DFT results

compound & symmetry & case & functional & remark & result \\
\hline
Ir & Fm-3m & step along [001] on the (110) surface, unreconstructed, one layer high, from the vicinal (210) surface with terraces 4.1 Å wide & LDA on rescaled PBEsol geometries & the same calculation in r2SCAN+rVV10 missed its lab check & ledge formation energy per edge repeat unit 391 meV; E_step per unit length 102.3 meV/Å \\
polar orthorhombic (Pca21) Hf0.75Zr0.25O2 with Si on 3.12% of the cation sites & - & stress-free, one quasi-random Hf23Zr8SiO64 cell & DFT-PBEsol & not checked against measurements & isotropic aggregate bulk modulus, (K_V + K_R)/2 201 GPa; modulus of rigidity (Hill average) 100 GPa \\
Si(100)-(2×1) passivated with one I per dimer atom (two per dimer) & - & etch step (*Si)2(*SiI)SiI + I(g) → Si-I-Si, with the radical bridging the two atoms whose bond has parted (I• breaking the Si-Si back bond), 1.18 nm² cell & rev-vdW-DF2//r²SCAN+rVV10 & not checked against measurements; includes the strain of a crowded layer; without the halogen atom's spin-orbit coupling & E_ads of the reactant prior to reaction (more negative = stronger binding) -0.63 eV \\
interstitial O near the interface of amorphous La2O3 on amorphous SiO2 & - & 1.8 Å into the amorphous La2O3 from interface 1, bonded to 4 La at charge +2, bonded to 4 La at charge -2 & DFT-HSE06 & one site in one model; a metastable level; the defect moves or rebonds away from this site; not converged with the cell's size; its depth differs with its charge; this method missed its lab check & +2/+1 trap level above the valence band edge of amorphous La2O3 1.85 eV; separation between the amorphous La2O3 conduction-band edge and the +2/+1 trap level, E_C − E_t 2.88 eV; +2/+1 trap level above the valence band edge of amorphous SiO2 3.93 eV; separation between the amorphous SiO2 conduction-band edge and the +2/+1 trap level, E_C − E_t 3.54 eV \\
reaction MoH2Cp2(g) + 9 O2(g) → Mo(s) + 8 CO2(g) + 2 CO(g) + 6 H2(g) & - & - & ωB97M(2) with measured sublimation enthalpies & the same calculation in ωB97M-V missed its lab check & reaction enthalpy at 298 K -36.79 eV \\
ordered Hf0.5Zr0.5O2 & Pc, No. 7 & F_O-N_O pair, polar orthorhombic phase, Hf and Zr in alternate (001) planes, charge +1, spin 1/2, on the O site with 1 Hf and 2 Zr at a mean 2.11 Å and the O site with 2 Hf and 1 Zr at a mean 2.11 Å, about C1 symmetry, nucleus: N with 2 Hf at 2.11 to 2.17 Å and 1 Zr at 2.22 Å, part of the defect and with the most spin & DFT-HSE06 & this charge is never the stable one & isotropic hyperfine parameter A_iso of ¹⁴N 19.4 MHz; ¹⁴N dipolar HFCC A_dip (A∥ = A_iso + 2A_dip) 37.2 MHz; ¹⁴N quadrupole coupling constant e²qQ/h 5.90 MHz; quadrupolar asymmetry parameter η_Q 0.17; Voronoi spin population of the atom 0.845 electrons; integrated s spin density inside the atomic PAW sphere 0.017 electrons \\
a-In–Ga–Zn–O with cation ratio In:Ga:Zn = 2:1:3 & - & O atom (bonded to 3 In and 1 Zn at 1.87 to 2.23 Å), defect-free, quenched sample 5 & LAK on r²SCAN geometries & such values missed their lab check; a learned potential made the glass & nuclear quadrupole coupling constant C_Q of ¹⁷O 2.30 MHz \\
B diffusion along the Σ9 (114)[1-10] symmetric tilt grain boundary in fcc Rh & - & - & DFT-PBEsol & the same calculation in r2SCAN missed its lab check & ΔE_seg (reference: most stable solute site in bulk Rh, negative = segregation favored) -0.64 eV \\
NbAl3 & I4/mmm & Ta on Nb's site, rich limits set by the pure elements or spontaneous vacancies, ignoring other compounds & optB86b-vdW on r²SCAN geometries & not checked against measurements & Ta impurity formation energy in the Nb-rich limit, referenced to bulk Ta 0.41 eV; Ta impurity formation energy in the Al-rich limit, referenced to bulk Ta -1.27 eV \\
TiAl & P4/mmm, No. 123 & L10 structure, in shear on (111) along [1-10], other stresses relaxed & DFT-PBEsol & - & Cauchy shear stress at 1.4% shear strain 0.70 GPa; Cauchy shear stress at 3.5% shear strain 1.66 GPa; Cauchy shear stress at 7% shear strain 3.30 GPa; Cauchy shear stress at 10.5% shear strain 4.91 GPa; Cauchy shear stress at 14% shear strain 6.31 GPa; Cauchy shear stress at 17.5% shear strain 7.26 GPa \\
RuAl(110) slab with Al/Ru termination carrying adsorbed Al(CH3CH(CH2)CH3)3 & - & - & optB88-vdW//rev-vdW-DF2 & the same calculation in rev-vdW-DF2 missed its lab check & adsorbate binding energy (negative = attractive) -2.66 eV; formation energy referenced to solid Al and gas-phase CH4 and H2 4.92 eV \\
AlP (F-43m) at a substitutional Mg doping level of 7.6×10²⁰ cm⁻³ (Al-site dopant fraction x = 3.12%) & - & periodic array of neutral dopants, at the undoped r2SCAN lattice & DFT-r2SCAN & not checked against measurements & spin–orbit coupling (SOC) contribution to the depth of E_F below the valence band top for the pure host with rigid bands at the same hole density 0.019 eV \\
In_4 on TiN(111):NH, with NH in all sites of the next N layer & - & unreacted with the surface & RPBE & the same calculation in r2SCAN+rVV10 missed its lab check; an idealized termination & energy change on going from the flat-lying to the heaped or upright form -0.44 eV \\
β-Si3N4(0001) with 6.0 NH2 and 6.0 NH per nm² & - & etch step (*N)2(*NH)Si(OCH3) + H2O(g) → (*N)2(*NH)Si(OH) + CH3OH(g) (H2O replacing OCH3), 1.50 nm² cell & transition-state theory on r²SCAN+rVV10 & this method missed its lab check on barriers; a lower path may exist & log10 of the forward rate per vacant site (s⁻¹) from the gas at a reactant partial pressure of 1 Torr and 25 °C -31.3; log10 of the forward rate per vacant site (s⁻¹) from the gas at a reactant partial pressure of 1 Torr and 250 °C -17.2; log10 of the forward rate per vacant site (s⁻¹) from the gas at a reactant partial pressure of 1 Torr and 600 °C -9.5; log10 of the rate constant in s⁻¹ for passage from the adsorbed state through the TS at 25 °C -28.9; log10 of the rate constant in s⁻¹ for passage from the adsorbed state through the TS at 250 °C -11.4; log10 of the rate constant in s⁻¹ for passage from the adsorbed state through the TS at 600 °C -2.1 \\
baddeleyite (ZrO2) & - & Ca_Zr-V_O pair, charge -2, on the O site with 3 Zr at 2.05 to 2.16 Å & DFT-r2SCAN & such values missed their lab check & initial-state chemical shift of the oxygen 1s binding energy for one atom 2.3 Å from the centre of the defect, referenced to the perfect lattice -0.63 eV; oxygen 1s initial-state core-level shift (CLS) in binding energy with respect to the pristine crystal, for the one atom with the lower value among 2 inequivalent types 2.4 Å from the center of the defect -0.79 eV; O 1s BE shift vs. defect-free bulk in the initial-state approximation (single atom 2.4 Å from the defect centre, higher-valued of 2 environments at this distance) -0.70 eV; initial-state chemical shift of the oxygen 1s binding energy for one atom 2.7 Å from the centre of the defect, referenced to the perfect lattice -0.76 eV; initial-state chemical shift of the oxygen 1s binding energy for one atom 2.9 Å from the centre of the defect, referenced to the perfect lattice -0.70 eV; initial-state chemical shift of the oxygen 1s binding energy for one atom 3.1 Å from the centre of the defect, referenced to the perfect lattice -0.21 eV \\
the reaction (Cp)* → cyclo[CCHCHCHCH]* + H* on Pt(111) & - & - & r²SCAN+rVV10//rev-vdW-DF2 & the same calculation in rev-vdW-DF2 missed its lab check & forward activation barrier from the adsorbed reactant 1.30 eV \\